First-principles data

When tetrakis(dimethylamido)hafnium adsorbed on a full inhibitor layer of p-toluidine (bound by toluidine → C7H8N* + ½ H2; 1.9 per nm²) on pristine Ru(0001) (1.57 nm² cell) is calculated with transition-state theory on rev-vdW-DF2//r²SCAN+rVV10 (remark: not checked against measurements; with estimated vibrations), the log10 of the rate constant for non-dissociative desorption in s⁻¹ at 150 °C is 11.9.
We ran transition-state theory on optB88-vdW//r²SCAN+rVV10 on the reaction HfCl4 → HfCl3* + Cl* at a full inhibitor layer of (dimethylamino)trimethylsilane (bound by SiMe3(NMe2) → SiC3H9* + C2H6N*; 1.2 per nm²) on W(110), with half a layer of O in threefold hollows (2×1) (1.70 nm² cell, gas at 10 Pa) (remark: not checked against measurements; a higher saddle may lie on the way; no saddle was found; the product can fall back, so it assumes a further step that takes 1 s; the products lie above the transition state; with estimated vibrations) and found that its log10(r_net / s⁻¹) per site at 150 °C, competing reactions neglected is -3.9, its log10(r_net / s⁻¹) per site at 250 °C, competing reactions neglected is -3.2 and its log10(r_net / s⁻¹) per site at 350 °C, competing reactions neglected is -3.9.
When the reaction Ru(dmbd)(CO)3 → Ru(dmbd)(CO)2* + CO (Ru(dmbd)(CO)3 = tricarbonyl(2,3-dimethylbutadiene)ruthenium) on NH2/H-terminated Si(100)-(2×1) (one of each per dimer, all NH2 on the same side of the dimer row) (1.18 nm² cell) is calculated with ωB97M-V//r²SCAN+rVV10 (remark: r2SCAN+rVV10 missed its lab check on barriers), the activation energy from the adsorbed state is 1.59 eV and the ΔE‡ relative to the separated reactants is 0.93 eV.
When the reaction O-H* + HfCl4 → O-HfCl3* + HCl at a full inhibitor layer of phenylphosphonic acid (bound by PhPO3H2 + OH* → PC6H6O3* + H2O; 3.4 per nm²), less one molecule per cell, on amorphous SiO2 with 4.1 OH/nm² (1.45 nm² cell, gas at 10 Pa) is calculated with transition-state theory on rev-vdW-DF2//r²SCAN+rVV10 (remark: not checked against measurements; one patch of a glass that a learned potential made; the slab has a lower form; with estimated vibrations), the log10 of the rate constant from the adsorbed state in s⁻¹ at 250 °C is -2.6.
When the reaction [C4H9S]* + Y(MeCp)3 → MeCp* + [C4H9S]Y(MeCp)2 (Y(MeCp)3 = tris(methylcyclopentadienyl)yttrium) at a full inhibitor layer of butanethiol (bound by BuSH + OH* → C4H9S* + H2O; 3.3 per nm²), less one molecule per cell, on amorphous HfO2 with 6.7 OH/nm² (1.19 nm² cell, gas at 10 Pa) is calculated with transition-state theory on rev-vdW-DF2//r²SCAN+rVV10 (remark: not checked against measurements; from a constrained structure, not a true saddle; one patch of a glass that a learned potential made; the constraint may raise the top; the products lie above the transition state; with estimated vibrations), the log10 of the rate constant from the adsorbed state in s⁻¹ at 250 °C is -9.7.
When the reaction [C3H7O]* + Hf(NMe2)4 → NMe2* + [C3H7O]Hf(NMe2)3 (Hf(NMe2)4 = tetrakis(dimethylamido)hafnium) at a full inhibitor layer of isopropanol (bound by iPrOH → C3H7O* + ½ H2; 3.4 per nm²) on pristine Cu(111) (1.48 nm² cell, gas at 10 Pa) is calculated with transition-state theory on optB88-vdW//r²SCAN+rVV10 (remark: not checked against measurements; from a constrained structure, not a true saddle; with estimated vibrations), the log10(r_net / s⁻¹) per site at 150 °C, competing reactions neglected is -6.0, the log10(r_net / s⁻¹) per site at 250 °C, competing reactions neglected is -5.9 and the log10(r_net / s⁻¹) per site at 350 °C, competing reactions neglected is -5.8.
When the reaction N-H* + Hf(NMe2)4 → N-Hf(NMe2)3* + HNMe2 (Hf(NMe2)4 = tetrakis(dimethylamido)hafnium) at a full inhibitor layer of (3-aminopropyl)triethoxysilane (bound by APTES → SiC9H22NO3* + H*; 1.7 per nm²), less one molecule per cell, on non-crystalline Si3N4 with 4.3 surface NH2 and 4.3 surface NH per square nanometer (1.16 nm² cell, gas at 10 Pa) is calculated with transition-state theory on optB88-vdW//r²SCAN+rVV10 (remark: not checked against measurements; its edge-sharing tetrahedra may be unusually reactive; one patch of a glass that a learned potential made; the slab has a lower form; with estimated vibrations), the log10(r_net / s⁻¹) per site at 150 °C, competing reactions neglected is 2.0, the log10(r_net / s⁻¹) per site at 250 °C, competing reactions neglected is 0.1 and the log10(r_net / s⁻¹) per site at 350 °C, competing reactions neglected is -1.2.
We ran optB88-vdW//r²SCAN+rVV10 on the reaction [C4H9S]* + Ru(EtCp)2 → EtCp* + [C4H9S]Ru(EtCp) (Ru(EtCp)2 = bis(ethylcyclopentadienyl)ruthenium) at a full inhibitor layer of butanethiol (bound by BuSH → C4H9S* + ½ H2; 5.0 per nm²), less one molecule per cell, on Mo(110), with half a layer of O in threefold hollows (2×1) (1.82 nm² cell) (remark: not checked against measurements; the reference layer relaxed to a lower form) and found that its overall energy change of reaction from isolated reactants to isolated products is 3.24 eV.
We ran r²SCAN+rVV10 on the reaction C5H9O2* → C5H9O* + O* at a full inhibitor layer of pivalic acid (bound by tBuCOOH → C5H9O2* + ½ H2; 3.9 per nm²) on clean (100) surface of TiN (1.78 nm² cell) and found that its d_TS(C–O) of the bond cleaved in the reaction is 1.96 Å, its lower bound on the saddle-point imaginary frequency is 241 cm-1 and its ZPE contribution to the barrier height is -0.08 eV.
We ran transition-state theory on rev-vdW-DF2//r²SCAN+rVV10 on the reaction O-H* + Hf(NMe2)4 → O-Hf(NMe2)3* + HNMe2 (Hf(NMe2)4 = tetrakis(dimethylamido)hafnium) at a full inhibitor layer of bis(dimethylamino)dimethylsilane (bound by SiMe2(NMe2)2 + H* → SiC4H12N* + C2H7N; 2.0 per nm²), less one molecule per cell, on amorphous MoO3 with 4.1 OH per nm² (a model of molybdenum's native oxide) (1.46 nm² cell, gas at 10 Pa) (remark: not checked against measurements; from a constrained structure, not a true saddle; its electronic state is in doubt; one patch of a glass that a learned potential made; with estimated vibrations) and found that its log10(r_net / s⁻¹) per site at 150 °C, competing reactions neglected is 4.1, its log10(r_net / s⁻¹) per site at 250 °C, competing reactions neglected is 4.1 and its log10(r_net / s⁻¹) per site at 350 °C, competing reactions neglected is 4.0.